* Li2MgHfSe4 (P2/m): WC (remark: doubtful) average electron effective mass 0.38 m_0
* Pb4CdS5 (I4/m): hybrid DFT (HSE06) average electron effective mass 0.22 m_0
* cobalt(II) metaphosphate (CoP2O6) (P-31m): EV93 (remark: not the ground state) average electron effective mass 4.48 m_0
* ZnInAlSe4 (I-4): MS1 average electron effective mass 0.18 m_0
* FrFeF6 (R-3m): HSE03 average electron effective mass 2.80 m_0
* Cs3Ag2Cl2Br3 (I4/mmm): DFT-PBEsol average electron effective mass 0.36 m_0
* Ca2AuP (R3m): optB88-vdW (remark: doubtful: the gap is so narrow that the bands may be inverted) average electron effective mass 0.49 m_0
* Ca2ScTaO6 (P4/mmm): TASK average electron effective mass 0.66 m_0
* Ba2AuInO4 (P4/mmm): DFT (LDA) average electron effective mass 0.27 m_0
* Ag2CdThTe4 (P2/m): DFT (r2SCAN) average electron effective mass 0.31 m_0
* Ga2AlAsSe2S (Cm): DFT (LDA) average electron effective mass 0.12 m_0
* Sr2AgO2I (R-3m): WC average electron effective mass 0.54 m_0